Computed values

Task: estimate the LAK result for substitutional Te on the Br site in lithium bromide (LiBr) (space group No. 136) (site fraction 1/16) (remark: doubtful: it includes the strain energy of another functional's geometry).
Answer: energy of substitution 3.2 eV